vacuum-separated Hf₀.₅Zr₀.₅O₂ (101) slab containing 16 cation planes and constructed from the non-centrosymmetric orthorhombic structure (space group Pca2_1), polar axis c, Hf and Zr in alternate planes, bare by LDA on r2SCAN+rVV10 geometries (remark: not checked against measurements; unsure, as the film's gap is nearly or fully closed in r2SCAN+rVV10; it may have no barrier to the lower form; only metastable) -> vacuum level offset ΔE_vac (positive polar face minus negative polar face) -4.26 eV
a free-standing (011) film of 8 cation layers cut from polar orthorhombic (Pca21) HfO2, polar axis c, at -3% biaxial strain, with 1 × (OH⁻ added on the positive face and H⁺ added on the negative face) per 35 Å² cell by r2SCAN+rVV10 (remark: not checked against measurements; it may have no barrier to the lower form; sensitive to the arrangement of H; only metastable) -> vacuum level offset ΔE_vac (positive polar face minus negative polar face) 0.67 eV, ionization energy shift with respect to the bare film (referenced to the bulk band edge, average of both faces) -0.51 eV
a free-standing (101) film of 8 cation layers cut from polar orthorhombic (Pca21) ZrO2, polar axis c, in-plane lattice relaxed, with areas as cut, with 1 × (OH⁻ added on the positive face and H⁺ added on the negative face) per 37 Å² cell by r2SCAN+rVV10 (remark: not checked against measurements; sensitive to the arrangement of H) -> vacuum level offset ΔE_vac (positive polar face minus negative polar face) -0.09 eV
(0001) slab in vacuum with 6 cation layers cleaved from bulk wurtzite AlN (space group P6_3mc), 2×2 cell, with 3 × (NH2⁻ added on the positive face and H⁺ added on the negative face) per 33 Å² cell by r2SCAN+rVV10 (remark: not checked against measurements; sensitive to the arrangement of H) -> vacuum level offset ΔE_vac (positive polar face minus negative polar face) 1.54 eV